Calculated properties

r²SCAN+rVV10 predicts that C14H16N6O2 (Cc) has an average volume of carbon atoms by Bader partitioning of 9.7 Å3, an average volume of hydrogen atoms by Bader partitioning of 6.0 Å3, an average volume of oxygen atoms by Bader partitioning of 15.7 Å3 and an average volume of nitrogen atoms by Bader partitioning of 13.3 Å3. DFT-r2SCAN predicts that MgNiCu2 (P4/mmm) has an average volume of magnesium atoms by Bader partitioning of 5.0 Å3, an average volume of nickel atoms by Bader partitioning of 15.1 Å3 and an average volume of copper atoms by Bader partitioning of 14.6 Å3. r²SCAN+rVV10 predicts that Ba2Sn4Bi5 (C2/m) has an average volume of barium atoms by Bader partitioning of 30.5 Å3, an average volume of tin atoms by Bader partitioning of 32.9 Å3 and an average volume of bismuth atoms by Bader partitioning of 37.7 Å3. DFT-r2SCAN gives CuMn4InSe8 (F-43m) an average volume of copper atoms by Bader partitioning of 15.8 Å3, an average volume of indium atoms by Bader partitioning of 20.8 Å3, an average volume of manganese atoms by Bader partitioning of 11.4 Å3 and an average volume of selenium atoms by Bader partitioning of 28.6 Å3. DFT-r2SCAN predicts that B82-Zr2Al (P6_3/mmc) has an average volume of zirconium atoms by Bader partitioning of 18.9 Å3 and an average volume of aluminum atoms by Bader partitioning of 23.9 Å3. DFT-r2SCAN gives Rh3Ir4Pt2 (C2/m) an average volume of rhodium atoms by Bader partitioning of 13.1 Å3, an average volume of iridium atoms by Bader partitioning of 14.6 Å3 and an average volume of platinum atoms by Bader partitioning of 15.4 Å3. DFT-r2SCAN predicts that Ba2CaCu2 (P4/mbm) has an average volume of barium atoms by Bader partitioning of 33.6 Å3, an average volume of calcium atoms by Bader partitioning of 30.3 Å3 and an average volume of copper atoms by Bader partitioning of 35.5 Å3. DFT-r2SCAN gives CaZnAl3 (I4mm) an average volume of calcium atoms by Bader partitioning of 14.5 Å3, an average volume of zinc atoms by Bader partitioning of 27.6 Å3 and an average volume of aluminum atoms by Bader partitioning of 18.8 Å3. r²SCAN+U predicts that K4LaNp3O12 (C2/m) has an average volume of potassium atoms by Bader partitioning of 18.8 Å3, an average volume of lanthanum atoms by Bader partitioning of 18.3 Å3, an average volume of neptunium atoms by Bader partitioning of 14.5 Å3 and an average volume of oxygen atoms by Bader partitioning of 15.6 Å3. r²SCAN+rVV10 predicts that La4B4Br5 (C2/m) has an average volume of lanthanum atoms by Bader partitioning of 23.1 Å3, an average volume of boron atoms by Bader partitioning of 12.8 Å3 and an average volume of bromine atoms by Bader partitioning of 36.7 Å3. r²SCAN+rVV10 gives Ba3GaSb3 (Cmce) an average volume of barium atoms by Bader partitioning of 31.0 Å3, an average volume of gallium atoms by Bader partitioning of 18.9 Å3 and an average volume of antimony atoms by Bader partitioning of 52.0 Å3. DFT-r2SCAN gives TaPd8 (I4/mmm) an average volume of tantalum atoms by Bader partitioning of 12.4 Å3 and an average volume of palladium atoms by Bader partitioning of 15.4 Å3. DFT-r2SCAN gives Sr2Zn3SnGe4 (P-4m2) an average volume of strontium atoms by Bader partitioning of 19.8 Å3, an average volume of zinc atoms by Bader partitioning of 17.5 Å3, an average volume of tin atoms by Bader partitioning of 25.7 Å3 and an average volume of germanium atoms by Bader partitioning of 25.6 Å3. r²SCAN+U predicts that Fr2KPuBr6 (Fm-3m) has an average volume of francium atoms by Bader partitioning of 50.9 Å3, an average volume of potassium atoms by Bader partitioning of 20.1 Å3, an average volume of plutonium atoms by Bader partitioning of 21.0 Å3 and an average volume of bromine atoms by Bader partitioning of 46.1 Å3. DFT-r2SCAN gives Sc4GeAs2P (P2/m) an average volume of scandium atoms by Bader partitioning of 11.1 Å3, an average volume of germanium atoms by Bader partitioning of 29.7 Å3, an average volume of arsenic atoms by Bader partitioning of 29.5 Å3 and an average volume of phosphorus atoms by Bader partitioning of 28.4 Å3. r²SCAN+U gives MgCrO3 (P-1) an average volume of magnesium atoms by Bader partitioning of 4.7 Å3, an average volume of chromium atoms by Bader partitioning of 6.8 Å3 and an average volume of oxygen atoms by Bader partitioning of 12.5 Å3. DFT-r2SCAN gives KPtF6 (R-3) an average volume of potassium atoms by Bader partitioning of 19.0 Å3, an average volume of platinum atoms by Bader partitioning of 11.1 Å3 and an average volume of fluorine atoms by Bader partitioning of 14.1 Å3. DFT-r2SCAN gives TiV6Ga (Amm2) an average volume of titanium atoms by Bader partitioning of 11.4 Å3, an average volume of vanadium atoms by Bader partitioning of 13.8 Å3 and an average volume of gallium atoms by Bader partitioning of 18.6 Å3. DFT-r2SCAN predicts that Sc2Fe3Si4 (P2_1/c) has an average volume of scandium atoms by Bader partitioning of 10.2 Å3, an average volume of iron atoms by Bader partitioning of 12.8 Å3 and an average volume of silicon atoms by Bader partitioning of 15.9 Å3. DFT-r2SCAN gives LaScGa2Al2 (P-3m1) an average volume of lanthanum atoms by Bader partitioning of 24.3 Å3, an average volume of scandium atoms by Bader partitioning of 12.3 Å3, an average volume of gallium atoms by Bader partitioning of 27.7 Å3 and an average volume of aluminum atoms by Bader partitioning of 15.9 Å3. r²SCAN+rVV10 predicts that RbAmTe4 (P4/nbm) has an average volume of rubidium atoms by Bader partitioning of 29.9 Å3, an average volume of americium atoms by Bader partitioning of 22.7 Å3 and an average volume of tellurium atoms by Bader partitioning of 40.7 Å3. r²SCAN+U predicts that Cu2AsPO7 (Cm) has an average volume of copper atoms by Bader partitioning of 10.1 Å3, an average volume of arsenic atoms by Bader partitioning of 7.2 Å3, an average volume of phosphorus atoms by Bader partitioning of 2.8 Å3 and an average volume of oxygen atoms by Bader partitioning of 13.8 Å3. r²SCAN+rVV10 predicts that GaGeS3 (C2/m) has an average volume of gallium atoms by Bader partitioning of 13.4 Å3, an average volume of germanium atoms by Bader partitioning of 12.7 Å3 and an average volume of sulfur atoms by Bader partitioning of 27.5 Å3. r²SCAN+rVV10 gives ordered La2Br2.5Cl0.5 (C2/m) an average volume of lanthanum atoms by Bader partitioning of 25.4 Å3, an average volume of bromine atoms by Bader partitioning of 36.5 Å3 and an average volume of chlorine atoms by Bader partitioning of 22.9 Å3. r²SCAN+U gives In3MoO7 (P2_1) an average volume of indium atoms by Bader partitioning of 12.0 Å3, an average volume of molybdenum atoms by Bader partitioning of 9.4 Å3 and an average volume of oxygen atoms by Bader partitioning of 12.6 Å3. DFT-r2SCAN predicts that FeRh4Zn2Ge (P4/mmm) has an average volume of iron atoms by Bader partitioning of 10.2 Å3, an average volume of rhodium atoms by Bader partitioning of 15.9 Å3, an average volume of zinc atoms by Bader partitioning of 10.2 Å3 and an average volume of germanium atoms by Bader partitioning of 12.1 Å3. DFT-r2SCAN predicts that Hf4Co7Si6 (Im-3m) has an average volume of hafnium atoms by Bader partitioning of 12.3 Å3, an average volume of cobalt atoms by Bader partitioning of 12.7 Å3 and an average volume of silicon atoms by Bader partitioning of 14.2 Å3. DFT-r2SCAN gives LaSc3Ga4 (Pmma) an average volume of lanthanum atoms by Bader partitioning of 23.3 Å3, an average volume of scandium atoms by Bader partitioning of 12.9 Å3 and an average volume of gallium atoms by Bader partitioning of 25.9 Å3. r²SCAN+rVV10 gives C16H32CoN2O16P4 (P-1) an average volume of nitrogen atoms by Bader partitioning of 12.5 Å3, an average volume of hydrogen atoms by Bader partitioning of 4.7 Å3, an average volume of cobalt atoms by Bader partitioning of 9.1 Å3, an average volume of carbon atoms by Bader partitioning of 10.2 Å3, an average volume of phosphorus atoms by Bader partitioning of 2.9 Å3 and an average volume of oxygen atoms by Bader partitioning of 17.0 Å3. DFT-r2SCAN gives Y7In (Fm-3m) an average volume of yttrium atoms by Bader partitioning of 27.9 Å3 and an average volume of indium atoms by Bader partitioning of 48.0 Å3. DFT-r2SCAN predicts that Y3Co3Ga8 (Immm) has an average volume of yttrium atoms by Bader partitioning of 15.4 Å3, an average volume of cobalt atoms by Bader partitioning of 14.6 Å3 and an average volume of gallium atoms by Bader partitioning of 18.6 Å3. DFT-r2SCAN predicts that HfRhAl (Pnma) has an average volume of hafnium atoms by Bader partitioning of 14.8 Å3, an average volume of rhodium atoms by Bader partitioning of 27.2 Å3 and an average volume of aluminum atoms by Bader partitioning of 8.4 Å3.